DFT results

As2Be2Ca [P-3m1], (11-20)-oriented surface, 11.4 Å slab; LDA; nearest-neighbor distance averaged over all atoms 2.360 Å; film thickness measured between the outermost atomic centers 9.699 Å; minimum interatomic distance 2.162 Å
GeSi3O8 [Cmmm]; PBE0; calculated widest gap in the density of states around EF 6.316 eV; calculated occupied-unoccupied gap 6.316 eV
BiSb3Se4Te2 [Pm]; PBE+D3(BJ) (remark: doubtful: the gap is so narrow that the bands may be inverted); conduction-band effective mass 0.12 m_e
rhombohedral germanium monotelluride, (11-20)-oriented surface, 8.3 Å slab; PBEsol; electron affinity (EA) 4.1 eV [experiment: GeTe (R3m): electron affinity 4.2 eV (2e+20 carriers per cm³, from Al-Al2O3-GeTe junction, tunnelling)]
InN3Sc2 [P-3m1], (10-10)-oriented surface, 8.5 Å slab; PET-OMat-S (machine-learned potential); specific surface energy 2.6 J m-2
ordered In0.4Ga0.6P [R3m]; PBEsol; lattice parameter a 3.968 Å; unit-cell parameter c 48.85 Å; density ρ 4.441 g/cm³; nearest-neighbor distance averaged over all atoms 2.400 Å; minimum interatomic distance 2.347 Å
EuMg2Bi2 [P-3m1], (0001) surface, 15.3 Å film; r2SCAN+D4; electron affinity (EA) 2.9 eV
ordered CsBr0.5Cl0.5 [P4/mmm]; HSE06@PBE; calculated electronic band gap 6.0 eV
CO4Si [I41md], substitutional P on the O site (P_O) (1-fold site), 1/16 substitution; PBEsol; substitution energy 6.6 eV
GaAl4PAs4 [R3m], (11-20) surface, 4.0 Å film; PBEsol+D3(BJ)-ATM; specific surface energy 0.9 J m-2
BaAgAs [P63/mmc], neutral Ag vacancy, 24-atom cell; r²SCAN; average outward movement of the atoms coordinating the defect site 0.020 Å; max. displacement of host atoms 0.092 Å
Li2CaSiO4 [I-42m], (100) surface, 5.0 Å film; MACE-MPA-0 (machine-learned potential); specific surface energy 0.9 J m-2